Calculated properties

r2SCAN meta-GGA predicts that interstitial antimony diffusion in monoclinic zirconium dioxide (space group P2$_1$/c, monoclinic) (path: the lowest for long-range travel within one plane, charge -1) (remark: a rival form or path lies close; not checked against measurements) has an E$_m$(ΔV/V$_0$ = +1.5%, hydrostatic strain) of 1.584 eV, a diffusion barrier under uniaxial [100] loading, strain -1% of 1.609 eV and a diffusion barrier under uniaxial [100] loading, strain +1% of 1.711 eV.